Relaxed structures from a DFT study of these cases:
- an O vacancy with added N near the interface of monoclinic HfO2(001) on amorphous SiO2
- an O vacancy near the interface of monoclinic HfO2(001) on amorphous SiO2

They can include metastable forms and reference structures, such as a clean host or a free molecule. Learned potentials proposed many of the starting structures, and made any amorphous part.

A periodic cell (Hf50NO177Si39, charge +5), relaxed in r2SCAN:
267
Lattice="11.4649 0 0 0.1224 11.5557 0 0 0 26.6217" pbc="T T T"
O 10.728 1.822 0.082
O 0.558 4.136 0.215
O 3.059 8.599 0.221
O 3.578 11.347 0.159
O 1.465 6.738 0.308
O 9.685 5.373 0.394
O 2.782 2.288 0.475
O 0.71 9.296 0.527
O 7.527 0.159 0.649
Hf 5.765 11.365 0.623
Hf 10.107 9.039 0.925
Hf 9.23 0.747 1.34
Hf 0.825 2.285 1.346
Hf 4.541 3.065 1.53
Hf 3.356 6.881 1.506
Hf 0.157 5.646 1.605
Hf 6.917 8.063 1.57
Hf 2.383 10.178 1.602
O 8.394 2.621 1.654
Hf 8.424 4.539 1.722
O 3.653 4.882 1.736
O 1.227 0.359 1.814
O 5.828 9.669 1.835
O 10.632 7.369 2.057
O 5.383 1.393 2.448
O 10.135 10.65 2.391
O 6.341 3.974 2.533
O 7.663 6.286 2.5
O 5.281 7.183 2.579
O 8.508 8.684 2.644
O 10.804 1.738 2.737
O 0.792 3.886 2.67
O 3.086 8.463 2.706
O 1.768 6.286 2.829
O 3.84 10.908 2.867
O 9.998 4.98 2.955
O 8.134 0.557 3.238
O 3.346 2.763 3.163
O 1.143 9.764 3.291
Hf 7.056 2.208 3.639
Hf 0.159 -0.001 3.718
Hf 2.513 4.563 3.844
Hf 9.395 7.035 3.775
Hf 4.76 9.342 3.781
Hf 3.912 1 4.139
Hf 6.204 5.591 4.108
Hf 8.613 10.328 4.113
Hf 10.79 3.279 4.247
Hf 1.647 7.998 4.262
O 8.751 3.082 4.385
O 6.605 9.838 4.415
O 1.88 0.747 4.466
O 4.255 5.276 4.463
O 11.161 7.431 4.608
O 5.838 1.314 5.04
O 8.138 5.92 5.039
O 10.481 10.561 5.059
O 1.25 3.611 5.164
O 3.585 8.264 5.161
O 11.078 1.499 5.338
O 6.499 3.826 5.254
O 8.9 8.394 5.314
O 2.027 6.066 5.418
O 4.363 10.72 5.352
O 5.862 6.786 5.74
O 3.537 2.091 5.882
O 10.411 4.449 5.875
O 8.197 11.296 5.87
O 1.271 8.994 5.958
Hf 8.394 4.064 6.335
Hf 1.534 1.719 6.371
Hf 3.872 6.361 6.406
Hf 10.751 8.608 6.422
Hf 6.23 10.936 6.356
Hf 9.825 0.406 6.769
Hf 5.271 2.758 6.762
Hf 7.601 7.341 6.794
Hf 3.058 9.648 6.831
Hf 0.706 5.064 6.874
O 8.902 2.242 7.067
O 4.391 4.583 7.144
O 6.687 9.132 7.111
O 2.124 11.447 7.07
O 11.288 6.873 7.269
O 6.135 1.018 7.645
O 1.595 3.33 7.733
O 8.492 5.641 7.7
O 10.813 10.249 7.662
O 3.948 7.929 7.757
O 0.032 1.257 7.94
O 6.947 3.604 7.936
O 4.724 10.485 7.942
O 2.387 5.886 8.034
O 9.26 8.172 7.988
O 8.73 0.061 8.485
O 4.211 2.427 8.507
O 1.952 9.285 8.521
O 11.069 4.685 8.591
O 6.53 6.977 8.557
Hf 7.848 1.869 8.923
Hf 1.032 11.105 8.937
Hf 3.275 4.21 9.025
Hf 5.604 8.795 8.991
Hf 10.168 6.516 9.112
Hf 4.629 0.594 9.332
Hf 0.102 2.882 9.424
Hf 9.317 9.801 9.417
Hf 7.028 5.197 9.467
Hf 2.434 7.537 9.528
O 2.641 0.251 9.681
O 7.33 9.481 9.742
O 9.573 2.421 9.837
O 5.04 4.857 9.874
O 0.474 7.051 9.955
O 6.534 0.847 10.243
O 11.213 10.129 10.219
O 1.981 3.187 10.315
O 8.918 5.357 10.344
O 4.394 7.732 10.384
O 7.274 3.292 10.511
O 5.079 10.238 10.525
O 0.401 0.998 10.557
O 2.795 5.617 10.649
O 9.639 7.941 10.677
O 4.254 1.633 11.061
O 2.07 8.822 11.121
O 8.912 10.964 11.111
O 11.195 3.855 11.245
O 6.673 6.12 11.46
Hf 2.248 1.216 11.586
Hf 9.157 3.612 11.608
Hf 7.003 10.471 11.637
Hf 4.661 5.896 11.68
Hf 6.072 2.193 11.821
Hf 11.528 8.243 11.753
Hf 3.823 9.466 11.948
Hf 10.695 11.539 11.874
Hf 1.507 4.592 12.076
O 2.979 11.139 12.342
Hf 8.332 7.034 12.442
O 7.482 8.778 12.386
O 4.96 3.86 12.496
O 1.417 6.874 12.614
O 10.91 9.819 12.715
O 9.587 1.674 12.78
O 7.174 0.674 12.873
O 2.498 2.891 12.873
O 7.558 3.075 13.034
O 3.989 7.66 12.977
O 9.284 4.95 13.067
O 10.408 7.07 13.14
O 5.413 10.521 13.094
O 0.652 0.639 13.152
O 3.228 5.369 13.288
O 4.735 1.597 13.599
Si 3.957 3.11 13.586
O 0.388 4.757 13.641
Si 2.688 6.874 13.623
Si 8.205 1.715 13.664
Si 10.52 5.591 13.936
Si 5 0.053 14.279
O 1.58 9.822 14.25
O 7.962 6.909 14.364
Si 0.81 11.286 14.499
O 3.881 3.539 15.087
O 2.328 7.418 15.09
O 3.895 11.013 15.09
O 10.769 10.996 15.072
O 8.178 1.696 15.274
O 6.117 0.275 15.399
O 10.363 5.457 15.521
Si 1.592 8.8 15.539
O 8.938 9.059 15.517
O 1.513 0.437 15.712
Si 8.129 7.66 15.784
O 11.501 8.577 15.87
Si 10.329 9.71 15.991
Si 6.876 1.407 16.264
Si 2.879 11.138 16.335
O 6.67 7.947 16.374
O 5.989 2.763 16.455
Si 4.601 3.617 16.528
O 2.374 9.625 16.702
O 4.77 5.197 16.811
O 8.865 6.827 16.986
Si 10.15 5.852 17.075
O 3.521 3.005 17.546
O 10.243 10.185 17.512
O 3.433 0.344 17.57
O 4.475 7.767 17.613
O 7.22 0.784 17.709
O 11.429 6.654 17.655
Si 5.983 8.371 17.76
O 2.487 6.049 17.937
Si 4.077 6.212 17.881
O 6.237 9.95 17.906
O 9.989 4.579 18.102
Si 3.086 1.71 18.388
O 1.512 1.688 18.706
Si 1.121 6.35 18.734
Si 7.04 11.091 18.729
O 6.556 7.696 19.143
Si 10.068 10.501 19.072
O 4.723 5.774 19.308
O 10.77 0.286 19.41
O 8.471 10.635 19.357
Si 10.699 4.285 19.557
O 0.65 5.071 19.608
O 3.994 1.754 19.712
O 1.324 7.618 19.706
Si 0.375 1.41 19.824
O 6.025 11.454 19.933
O 10.969 2.756 19.962
Si 6.012 6.444 19.989
O 10.743 9.322 19.976
O 7.202 5.372 20.177
Si 0.731 8.856 20.521
O 1.831 10.06 20.474
Si 4.827 0.804 20.701
O 9.734 4.839 20.742
O 1.168 0.954 21.199
Si 8.275 5.028 21.326
O 5.474 6.835 21.505
O 3.815 11.531 21.548
O 5.756 1.745 21.638
Si 2.218 11.212 21.552
O 7.71 3.683 22.096
O 0.593 8.443 22.111
O 5.135 4.212 22.201
Si 6.256 3.038 22.403
O 8.327 6.318 22.361
Si 5.135 5.765 22.636
O 1.799 10.603 23.039
Si 0.866 9.324 23.42
O 3.771 6.016 23.489
Si 7.588 6.738 23.715
O 6.219 5.897 23.853
O 6.244 2.546 23.988
O 7.225 8.282 24.047
O 10.916 9.802 24.06
O 10.282 0.776 24.328
O 0.302 2.992 24.504
O 8.395 10.52 24.49
O 1.519 8.409 24.635
O 3.764 1.489 24.702
O 11.02 5.499 24.765
Si 9.94 10.835 24.771
Si 3.65 5.245 24.875
Si 5.053 2.44 25.025
O 2.114 4.933 25.003
O 8.444 6.2 24.978
Si 7.37 9.458 25.143
Si 11.356 1.589 25.173
Si 0.627 4.4 25.213
O 4.474 3.943 25.293
O 1.291 0.817 25.548
Si 9.888 6.266 25.615
O 6.028 10.19 25.658
Si 2.842 1.05 25.959
O 10.402 7.718 26.029
O 4.366 6.321 26.111
Si 1.567 8.236 26.215
O 10.052 10.792 26.42
O 5.464 1.96 26.544
O 6.284 5.237 26.615
N 5.762 6.282 26.578
O 7.981 8.743 26.588

A periodic cell (Hf50NO177Si39, charge +5), relaxed in r2SCAN:
267
Lattice="11.4649 0 0 0.1224 11.5557 0 0 0 26.6217" pbc="T T T"
O 10.651 1.812 0.047
O 0.562 4.115 0.167
O 3.055 8.633 0.205
O 3.55 11.339 0.15
O 1.446 6.746 0.27
O 2.796 2.275 0.519
O 0.708 9.3 0.483
O 9.678 5.311 0.579
Hf 5.735 11.332 0.619
O 7.5 0.052 0.706
Hf 10.141 9.038 0.93
Hf 9.196 0.752 1.307
Hf 0.796 2.263 1.272
Hf 3.409 6.841 1.422
O 8.294 2.573 1.462
Hf 4.549 3.06 1.539
Hf 0.195 5.659 1.582
Hf 6.971 8.053 1.603
Hf 2.387 10.159 1.588
O 1.203 0.345 1.798
O 3.627 4.842 1.768
O 5.816 9.632 1.84
Hf 8.538 4.379 2.073
O 10.711 7.421 2.086
O 5.324 7.049 2.374
O 10.135 10.667 2.399
O 5.414 1.378 2.456
O 7.736 6.251 2.535
O 0.868 3.842 2.62
O 6.345 3.961 2.571
O 10.791 1.774 2.703
O 3.153 8.454 2.676
O 8.543 8.688 2.667
O 1.801 6.298 2.811
O 3.84 10.941 2.85
O 10.234 5.109 3.097
O 3.426 2.779 3.221
O 8.182 0.608 3.279
O 1.169 9.768 3.284
Hf 6.998 2.166 3.636
Hf 0.157 0.01 3.683
Hf 2.558 4.588 3.807
Hf 9.47 7.059 3.779
Hf 4.755 9.389 3.774
O 8.735 3.336 3.993
Hf 6.244 5.577 4.108
Hf 8.635 10.337 4.114
Hf 3.895 1.007 4.157
Hf 10.88 3.309 4.21
Hf 1.691 7.999 4.236
O 6.614 9.858 4.404
O 1.875 0.769 4.457
O 4.296 5.301 4.458
O 11.21 7.471 4.636
O 5.83 1.311 5.063
O 1.282 3.637 5.146
O 8.177 5.945 5.07
O 10.502 10.581 5.057
O 3.617 8.276 5.151
O 11.071 1.522 5.306
O 6.556 3.807 5.261
O 8.933 8.419 5.325
O 2.06 6.078 5.408
O 4.364 10.731 5.35
O 5.893 6.796 5.728
O 3.543 2.078 5.918
O 10.423 4.381 5.89
O 1.308 9.002 5.949
O 8.206 11.285 5.878
Hf 8.413 4.129 6.34
Hf 1.534 1.73 6.366
Hf 3.899 6.376 6.395
Hf 10.789 8.625 6.423
Hf 6.239 10.945 6.356
Hf 9.837 0.423 6.747
Hf 5.284 2.769 6.774
Hf 7.629 7.367 6.788
Hf 3.067 9.658 6.83
Hf 0.73 5.077 6.867
O 8.85 2.242 6.954
O 4.411 4.595 7.137
O 6.695 9.141 7.104
O 2.125 11.459 7.063
O 11.3 6.875 7.264
O 6.149 1.028 7.649
O 1.612 3.341 7.727
O 8.516 5.651 7.706
O 10.83 10.27 7.66
O 3.963 7.941 7.755
O 0.032 1.282 7.923
O 6.967 3.63 7.942
O 4.74 10.499 7.94
O 2.402 5.897 8.028
O 9.283 8.185 7.994
O 8.758 0.093 8.479
O 4.243 2.451 8.525
O 1.965 9.301 8.524
O 11.097 4.706 8.591
O 6.556 6.992 8.555
Hf 7.851 1.886 8.906
Hf 1.04 11.123 8.93
Hf 3.289 4.228 9.027
Hf 5.62 8.805 8.989
Hf 10.187 6.531 9.117
Hf 4.642 0.604 9.335
Hf 0.118 2.9 9.417
Hf 9.335 9.822 9.41
Hf 7.04 5.215 9.478
Hf 2.45 7.55 9.529
O 2.65 0.276 9.671
O 7.346 9.505 9.73
O 9.58 2.465 9.791
O 5.052 4.878 9.877
O 0.49 7.066 9.953
O 6.554 0.868 10.236
O 11.229 10.144 10.216
O 2 3.202 10.315
O 8.934 5.372 10.343
O 4.41 7.747 10.386
O 7.286 3.306 10.513
O 5.093 10.252 10.521
O 0.408 1.015 10.55
O 2.808 5.632 10.649
O 9.656 7.955 10.682
O 4.27 1.633 11.071
O 2.084 8.827 11.123
O 8.928 10.978 11.107
O 11.209 3.86 11.243
O 6.686 6.131 11.469
Hf 2.259 1.23 11.584
Hf 9.171 3.623 11.602
Hf 7.017 10.486 11.632
Hf 4.672 5.909 11.686
Hf 6.086 2.207 11.822
Hf 11.539 8.25 11.757
Hf 3.839 9.476 11.948
Hf 10.712 11.544 11.874
Hf 1.518 4.604 12.082
O 2.983 11.146 12.329
O 7.487 8.79 12.379
O 4.972 3.873 12.496
Hf 8.345 7.049 12.454
O 1.426 6.876 12.611
O 10.922 9.825 12.714
O 9.6 1.685 12.767
O 7.188 0.684 12.868
O 2.514 2.903 12.879
O 7.573 3.084 13.036
O 3.994 7.673 12.982
O 0.669 0.653 13.149
O 9.29 4.963 13.058
O 5.422 10.536 13.088
O 10.42 7.078 13.154
O 3.238 5.381 13.291
O 4.752 1.611 13.61
Si 3.974 3.124 13.593
O 0.393 4.763 13.643
Si 2.692 6.884 13.626
Si 8.221 1.722 13.661
Si 10.522 5.592 13.942
Si 5.014 0.062 14.28
O 1.586 9.835 14.254
O 7.982 6.931 14.376
Si 0.824 11.303 14.5
O 3.91 3.571 15.091
O 2.317 7.427 15.09
O 3.907 11.027 15.09
O 10.777 11.026 15.063
O 8.197 1.693 15.27
O 6.14 0.266 15.395
O 10.346 5.428 15.524
Si 1.591 8.813 15.543
O 8.939 9.099 15.505
O 1.528 0.445 15.717
Si 8.158 7.689 15.794
O 11.499 8.612 15.886
Si 10.329 9.749 15.989
Si 6.896 1.399 16.263
Si 2.893 11.142 16.338
O 6.007 2.752 16.45
O 6.703 7.944 16.409
Si 4.625 3.612 16.538
O 2.391 9.627 16.701
O 4.82 5.181 16.859
O 8.934 6.885 16.989
Si 10.183 5.864 17.077
O 3.537 2.991 17.541
O 10.225 10.236 17.504
O 3.441 0.338 17.582
O 11.513 6.617 17.601
O 7.232 0.782 17.711
O 4.512 7.751 17.654
Si 6.015 8.369 17.794
Si 4.133 6.193 17.933
O 6.245 9.952 17.926
O 2.546 6.01 17.995
O 9.984 4.63 18.147
Si 3.091 1.707 18.394
O 1.514 1.692 18.704
Si 1.159 6.346 18.735
Si 7.043 11.099 18.743
Si 10.066 10.523 19.072
O 6.598 7.71 19.181
O 10.768 0.303 19.424
O 4.792 5.771 19.36
O 8.472 10.648 19.377
Si 10.706 4.314 19.593
O 0.655 5.102 19.639
O 3.987 1.755 19.726
O 1.34 7.645 19.669
Si 0.377 1.426 19.827
O 10.745 9.327 19.949
O 6.022 11.469 19.942
O 10.979 2.776 19.959
Si 6.069 6.463 20.045
O 7.268 5.409 20.253
Si 0.733 8.866 20.499
O 1.822 10.078 20.469
Si 4.815 0.803 20.717
O 9.767 4.838 20.815
O 1.168 0.973 21.204
Si 8.307 4.995 21.407
O 5.524 6.854 21.561
Si 2.201 11.221 21.559
O 3.802 11.527 21.56
O 5.734 1.737 21.67
O 7.729 3.625 22.113
O 0.587 8.437 22.082
O 5.177 4.234 22.177
Si 6.253 3.031 22.419
O 8.343 6.219 22.524
Si 5.099 5.769 22.653
O 1.754 10.606 23.038
O 3.705 5.997 23.421
Si 0.843 9.303 23.404
Si 7.559 6.689 23.831
O 6.15 5.89 23.929
O 6.202 2.578 24.012
O 7.22 8.247 24.08
O 10.882 9.734 24.061
O 10.276 0.712 24.288
O 0.17 2.974 24.446
O 8.367 10.496 24.49
O 1.512 8.39 24.608
O 3.725 1.476 24.698
O 1.946 4.928 24.798
Si 3.486 5.284 24.841
O 10.824 5.433 24.82
Si 9.918 10.788 24.759
Si 4.983 2.472 25.018
Si 11.289 1.579 25.148
O 4.335 3.953 25.227
Si 0.508 4.375 25.161
O 8.297 6.144 25.173
Si 7.337 9.447 25.154
O 1.254 0.899 25.608
O 5.99 10.19 25.639
Si 9.767 6.175 25.776
Si 2.828 1.061 25.975
O 4.051 6.276 26.065
O 10.298 7.647 26.104
Si 1.589 8.237 26.187
N 5.878 6.088 26.276
O 10.034 10.777 26.408
O 5.422 1.976 26.533
O 6.169 5.048 26.567
O 7.929 8.739 26.6

A periodic cell (Hf50NO177Si39, charge +4, net moment 1 μB), relaxed in r2SCAN:
267
Lattice="11.4649 0 0 0.1224 11.5557 0 0 0 26.6217" pbc="T T T"
N 6.361 6.252 0.006
O 10.623 1.844 0.066
O 6.649 5.144 0.101
O 3.541 11.378 0.123
O 0.578 4.119 0.193
O 2.943 8.697 0.15
O 1.36 6.786 0.267
O 9.669 5.321 0.522
O 0.63 9.349 0.496
O 2.81 2.314 0.564
Hf 5.717 11.301 0.605
O 7.606 11.542 0.8
Hf 10.059 9.052 0.926
Hf 9.175 0.758 1.331
Hf 0.792 2.253 1.28
Hf 3.197 6.822 1.281
O 8.238 2.554 1.463
Hf 4.576 3.095 1.553
Hf 0.116 5.632 1.599
Hf 6.955 8 1.643
Hf 2.394 10.163 1.576
O 5.737 9.555 1.741
O 1.202 0.341 1.797
O 3.695 4.924 1.847
Hf 8.496 4.374 2.036
O 10.648 7.416 2.064
O 10.128 10.663 2.407
O 5.407 1.404 2.48
O 7.758 6.226 2.535
O 0.844 3.82 2.635
O 6.336 3.982 2.628
O 3.162 8.386 2.613
O 10.78 1.756 2.705
O 8.526 8.695 2.668
O 1.714 6.269 2.8
O 3.864 10.9 2.824
O 5.564 7.347 3.049
O 10.199 5.097 3.08
O 3.427 2.784 3.219
O 8.207 0.637 3.323
O 1.198 9.756 3.282
Hf 6.987 2.185 3.67
Hf 4.8 9.283 3.732
Hf 0.281 11.548 3.677
Hf 2.564 4.592 3.805
Hf 9.451 7.062 3.774
O 8.733 3.341 3.984
Hf 3.905 0.968 4.131
Hf 8.628 10.349 4.113
Hf 10.866 3.294 4.204
Hf 6.234 5.654 4.15
Hf 1.701 7.977 4.216
O 1.876 0.761 4.442
O 6.614 9.928 4.376
O 4.295 5.255 4.524
O 11.203 7.476 4.614
O 5.819 1.277 5.072
O 1.278 3.624 5.148
O 8.167 5.956 5.092
O 3.61 8.239 5.146
O 10.509 10.569 5.06
O 11.071 1.511 5.303
O 6.575 3.748 5.305
O 8.925 8.417 5.328
O 4.352 10.696 5.345
O 2.039 6.065 5.399
O 3.546 2.049 5.912
O 10.415 4.375 5.883
O 5.893 6.695 5.889
O 1.31 8.983 5.937
O 8.212 11.263 5.903
Hf 1.543 1.719 6.349
Hf 8.401 4.116 6.346
Hf 6.223 10.937 6.335
Hf 3.88 6.344 6.413
Hf 10.793 8.618 6.405
Hf 9.841 0.413 6.742
Hf 5.28 2.748 6.764
Hf 7.638 7.357 6.809
Hf 3.075 9.643 6.8
Hf 0.72 5.059 6.851
O 8.855 2.235 6.961
O 2.115 11.439 7.049
O 6.672 9.119 7.085
O 4.383 4.558 7.162
O 11.286 6.858 7.248
O 6.152 1.018 7.652
O 1.608 3.33 7.725
O 8.517 5.636 7.727
O 10.83 10.258 7.657
O 3.961 7.931 7.763
O 0.037 1.272 7.921
O 4.735 10.494 7.936
O 6.966 3.622 7.961
O 2.392 5.887 8.028
O 9.291 8.18 7.998
O 8.777 0.095 8.491
O 4.238 2.43 8.534
O 1.964 9.289 8.513
O 11.093 4.694 8.59
O 6.595 7.008 8.616
Hf 7.851 1.877 8.903
Hf 1.045 11.107 8.915
Hf 3.289 4.209 9.021
Hf 5.619 8.799 8.981
Hf 10.185 6.52 9.108
Hf 4.647 0.591 9.325
Hf 0.118 2.886 9.405
Hf 9.339 9.818 9.398
Hf 7.043 5.203 9.479
Hf 2.452 7.545 9.511
O 2.653 0.262 9.665
O 7.345 9.529 9.709
O 9.581 2.461 9.795
O 5.05 4.87 9.877
O 0.489 7.064 9.939
O 6.556 0.857 10.238
O 11.232 10.131 10.213
O 1.995 3.184 10.313
O 8.932 5.374 10.364
O 4.408 7.737 10.387
O 0.407 1.001 10.543
O 7.291 3.294 10.522
O 5.094 10.24 10.519
O 2.802 5.617 10.646
O 9.652 7.948 10.679
O 4.272 1.617 11.072
O 2.084 8.821 11.115
O 8.931 10.963 11.113
O 11.209 3.852 11.241
O 6.679 6.108 11.484
Hf 2.261 1.215 11.569
Hf 9.173 3.613 11.601
Hf 7.017 10.477 11.62
Hf 4.667 5.901 11.681
Hf 11.54 8.245 11.739
Hf 6.087 2.197 11.819
Hf 3.837 9.463 11.939
Hf 10.714 11.533 11.864
Hf 1.519 4.589 12.068
O 7.475 8.769 12.35
O 2.985 11.134 12.328
Hf 8.346 7.033 12.425
O 4.966 3.858 12.499
O 1.423 6.874 12.604
O 10.934 9.818 12.711
O 9.599 1.672 12.769
O 7.186 0.672 12.869
O 2.508 2.888 12.868
O 7.571 3.073 13.041
O 3.99 7.668 12.985
O 0.671 0.652 13.141
O 9.293 4.948 13.064
O 10.42 7.069 13.135
O 5.424 10.52 13.087
O 3.233 5.375 13.29
O 4.748 1.595 13.606
Si 3.965 3.103 13.584
O 0.4 4.758 13.636
Si 2.686 6.878 13.62
Si 8.22 1.71 13.658
Si 10.529 5.59 13.927
Si 5.012 0.048 14.272
O 1.587 9.835 14.252
O 7.973 6.927 14.354
Si 0.825 11.303 14.489
O 10.775 11.029 15.048
O 3.879 3.534 15.085
O 2.308 7.425 15.085
O 3.905 11.012 15.088
O 8.193 1.681 15.27
O 6.131 0.26 15.394
O 10.363 5.449 15.512
Si 1.586 8.813 15.537
O 8.934 9.093 15.479
O 1.526 0.445 15.71
Si 8.144 7.686 15.768
O 11.492 8.616 15.877
Si 10.319 9.75 15.966
Si 6.885 1.397 16.256
Si 2.89 11.14 16.331
O 6.001 2.757 16.431
O 6.693 7.953 16.389
Si 4.614 3.611 16.52
O 2.38 9.629 16.7
O 4.789 5.189 16.803
O 8.91 6.877 16.968
Si 10.171 5.873 17.06
O 10.198 10.248 17.476
O 3.446 0.342 17.57
O 3.546 2.997 17.55
O 11.475 6.649 17.614
O 4.492 7.755 17.611
O 7.21 0.786 17.71
Si 5.997 8.365 17.775
O 2.513 6.027 17.945
Si 4.103 6.198 17.885
O 6.236 9.948 17.918
O 9.985 4.619 18.105
Si 3.1 1.706 18.392
O 1.521 1.688 18.689
Si 1.142 6.356 18.721
Si 7.029 11.097 18.738
Si 10.056 10.527 19.046
O 6.554 7.698 19.166
O 4.751 5.756 19.304
O 10.767 0.303 19.398
O 8.465 10.653 19.364
Si 10.694 4.309 19.558
O 0.642 5.101 19.613
O 3.992 1.75 19.726
O 1.342 7.644 19.667
Si 0.377 1.425 19.805
O 10.977 2.773 19.926
O 10.744 9.326 19.905
O 6.012 11.458 19.94
Si 6.015 6.443 20.022
O 7.22 5.388 20.204
Si 0.725 8.874 20.478
O 1.818 10.084 20.453
Si 4.819 0.805 20.727
O 9.732 4.826 20.756
O 1.162 0.976 21.184
Si 8.278 5.018 21.36
O 5.452 6.822 21.523
Si 2.194 11.226 21.548
O 3.795 11.531 21.559
O 5.753 1.725 21.674
O 7.703 3.662 22.101
O 0.547 8.462 22.059
O 5.126 4.204 22.154
Si 6.236 3.043 22.421
O 8.357 6.294 22.403
Si 5.108 5.741 22.658
O 1.734 10.616 23.021
Si 0.795 9.331 23.38
O 3.76 5.969 23.502
O 6.231 5.839 23.836
Si 7.588 6.69 23.754
O 6.203 2.599 24.015
O 10.844 9.791 24.025
O 7.238 8.238 24.081
O 10.265 0.756 24.302
O 0.138 3.024 24.458
O 8.349 10.516 24.488
O 1.425 8.404 24.584
O 3.72 1.614 24.727
O 10.998 5.523 24.836
Si 9.893 10.831 24.764
O 2.101 4.778 24.887
Si 3.608 5.321 24.967
O 8.43 6.138 25.022
Si 5.037 2.528 25.086
Si 11.265 1.634 25.169
Si 0.603 4.388 25.185
Si 7.351 9.433 25.161
O 4.514 4.029 25.456
O 1.25 0.993 25.646
O 6.001 10.19 25.619
Si 9.843 6.207 25.724
Si 2.838 1.134 25.992
O 3.992 6.372 26.136
O 10.329 7.69 26.076
Si 1.466 8.298 26.167
O 10.007 10.813 26.408
O 5.458 1.935 26.567
O 7.958 8.758 26.616
